cubic perovskite RbPdF₃, u change: 4.0 / Exact exchange alone, on PBE+U's orbitals / J_1 (EXX only, AFM positive) 1.84 meV